1. ZrC2 in I41/amd, on the lattice of ZrO2: LDA density of states within about 0.2 eV of the Fermi level 0.469 states/eV per atom
2. CuBiH4 in Cmmm, at 3 GPa: r2SCAN+D3(BJ)-ATM (remark: doubtful: it relaxed to a cell whose proportions differ from the given one's by over 8%) density of states within about 0.2 eV of the Fermi level 0.187 states/eV per atom
3. SnAl2 in Immm, on the lattice of GaAl2: LDA density of states within about 0.2 eV of the Fermi level 0.418 states/eV per atom, mean Fermi velocity 14.19 10⁵ m/s
4. KLaNbTiO6 in F-43m: RPBE density of states within about 0.2 eV of the Fermi level 0.218 states/eV per atom
5. MnNiS2 in R-3m: r²SCAN (remark: doubtful) density of states within about 0.2 eV of the Fermi level 0.716 states/eV per atom, spin polarisation near the Fermi level -26.02 %
6. WHfO4 in Cmmm: AM05 density of states within about 0.2 eV of the Fermi level 0.737 states/eV per atom
7. InBNSb in R3m: PBE density of states within about 0.2 eV of the Fermi level 0.137 states/eV per atom, Drude plasma energy (along c) 1.621 eV, resistivity times mean free path, ρλ (mean over directions) 51.52 10⁻¹⁶ Ω m², resistivity times mean free path, ρλ (in the basal plane) 40.93 10⁻¹⁶ Ω m²
8. ordered Sn0.375Si0.625 in P3m1: revPBE density of states within about 0.2 eV of the Fermi level 0.229 states/eV per atom